r2SCAN gives Cs<sub>2</sub>GaTaSe<sub>3</sub>S<sub>2</sub> (C2) an electronic dielectric permittivity ε<sub>el</sub> (r2SCAN meta-GGA) of 5.01.
r2SCAN predicts that ErTa<sub>7</sub>O<sub>19</sub> (P-6c2) has an electronic dielectric permittivity ε<sub>el</sub> (r2SCAN meta-GGA) of 5.05.
r2SCAN gives Al2WO6 (P321) an electronic dielectric permittivity ε<sub>el</sub> (r2SCAN meta-GGA) of 4.50.
Experimentally, ZnTe (F-43m) has an electronic permittivity of 7.3 (optical dielectric constant). r2SCAN gives ZnTe (P6<sub>3</sub>mc) an electronic dielectric permittivity ε<sub>el</sub> (r2SCAN meta-GGA) of 7.74.